First-principles data

Q: What does optB86b-vdW give for AbC/BcA-stacked SnSSe over ZrS$_{2}$ (Se, Sn and S planes from the bottom up) (sites lettered from the bottom, anions in capitals, strained to a common lattice) (remark: not checked against measurements)?
A: The potential step (top vacuum minus bottom vacuum) is -365.2 mV, the interlayer C-mode frequency (rigid-layer approximation) is 12.7 cm^-1 and the rigid-layer compressional mode frequency is 33.6 cm^-1.

Q: What does HSE06-D3(BJ) on r²SCAN+rVV10 geometries give for 6-layer MoS$_{2}$ with AbA BcB AbA BcB CaC BcB stacking (sites lettered from the bottom, anions in capitals) (remark: not checked against measurements)?
A: The potential step (top vacuum minus bottom vacuum) is -51.8 mV and the 2D electric polarization along the upward surface normal is -0.459 pC/m.

Q: What does HSE06-D3(BJ) on r²SCAN+rVV10 geometries give for a bilayer of SnSSe (S-Sn-Se from the bottom) midway between AbC AcB and AbC BaC stacking (sites lettered from the bottom, anions in capitals) (remark: not checked against measurements)?
A: The potential step (top vacuum minus bottom vacuum) is 605.6 mV.

Q: What does optB86b-vdW give for a P-stacked heterobilayer of GaSe-structured InS over ZrSe$_{2}$ with the AbC AbbA stacking sequence (sites lettered from the bottom, anions in capitals, strained to a common lattice) (remark: not checked against measurements)?
A: The potential step (top vacuum minus bottom vacuum) is -19.5 mV, the interlayer C-mode frequency (rigid-layer approximation) is 16.7 cm^-1 and the rigid-layer compressional mode frequency is 29.4 cm^-1.

Task: estimate the optB86b-vdW result for a bilayer of GaSe-type Ga2SSe (S-Ga-Ga-Se from the bottom) on ZrS2 in AbC CbbC stacking (sites lettered from the bottom, anions in capitals, strained to a common lattice) (remark: not checked against measurements).
Answer: potential step (top vacuum minus bottom vacuum) 421.7 mV

Q: What does HSE06-D3(BJ) on r²SCAN+rVV10 geometries give for a parallel bilayer of CdI2-type ZnBr2 on ZrS2 in AbC CaB stacking (sites lettered from the bottom, anions in capitals, strained to a common lattice) (remark: not checked against measurements)?
A: The potential step (top vacuum minus bottom vacuum) is 69.5 mV.

Task: estimate the rev-vdW-DF2 result for a parallel bilayer of MgBr2 on GaSe in AbbA AbC stacking (sites lettered from the bottom, anions in capitals, strained to a common lattice) (remark: not checked against measurements).
Answer: potential step (top vacuum minus bottom vacuum) 46.5 mV

Q: What does HSE06-D3(BJ) on r²SCAN+rVV10 geometries give for a bilayer of BiTeCl (Te-Bi-Cl from the bottom) in AbC AbC stacking (sites lettered from the bottom, anions in capitals) (remark: not checked against measurements)?
A: The potential step (top vacuum minus bottom vacuum) is -2081.3 mV.

Q: What does HSE06-D3(BJ) on r²SCAN+rVV10 geometries give for a parallel CdCl$_{2}$/SnSe$_{2}$ bilayer (CdCl$_{2}$ on top) in AbC CaB stacking (sites lettered from the bottom, anions in capitals, strained to a common lattice) (remark: not checked against measurements)?
A: The potential step (top vacuum minus bottom vacuum) is 39.7 mV.

Q: What does HSE06-D3(BJ) on r²SCAN+rVV10 geometries give for 6L WS$_{2}$ with layer sequence AbA–BcB–CaC–BcB–CaC–AbA (bottom to top) (sites lettered from the bottom, anions in capitals) (remark: not checked against measurements)?
A: The potential step (top vacuum minus bottom vacuum) is -145.8 mV and the 2D electric polarization along the upward surface normal is -1.291 pC/m.

Task: estimate the HSE06-D3(BJ) on r²SCAN+rVV10 geometries result for a bilayer of α-In2Se3-type Al2Se3 (fourfold side down) in AbBcA CbBaC stacking (sites lettered from the bottom, anions in capitals) (remark: not checked against measurements).
Answer: potential step (top vacuum minus bottom vacuum) -3898.0 mV

Q: What does rev-vdW-DF2 give for a bilayer of HfSSe (S-Hf-Se from the bottom) in AbC BaC stacking (sites lettered from the bottom, anions in capitals) (remark: not checked against measurements)?
A: The potential step (top vacuum minus bottom vacuum) is -78.8 mV, the interlayer C-mode frequency (rigid-layer approximation) is 12.6 cm^-1 and the rigid-layer compressional mode frequency is 29.1 cm^-1.

Task: estimate the rev-vdW-DF2 result for a bilayer of GaSe-type Ga2SeTe (Te-Ga-Ga-Se from the bottom) on ZrSe2 in AbC AbbA stacking (sites lettered from the bottom, anions in capitals, strained to a common lattice) (remark: not checked against measurements; rough, as the gap is nearly or fully closed).
Answer: potential step (top vacuum minus bottom vacuum) 1.3 mV, interlayer C-mode frequency (rigid-layer approximation) 15.5 cm^-1 and rigid-layer compressional mode frequency 28.3 cm^-1

Task: estimate the rev-vdW-DF2 result for a bilayer of GaSe-type In2SSe (S-In-In-Se from the bottom) in AbbA BaaB stacking (sites lettered from the bottom, anions in capitals) (remark: not checked against measurements).
Answer: potential step (top vacuum minus bottom vacuum) 385.6 mV, interlayer C-mode frequency (rigid-layer approximation) 12.6 cm^-1 and rigid-layer compressional mode frequency 25.5 cm^-1